DFT results

(110)-oriented monoclinic Mo1 Nb1 W1 surface [C2/m], thickness t = 7.8 Å by r2SCAN+SOC -> density of states within about 0.2 eV of the Fermi level 0.819 states/eV per atom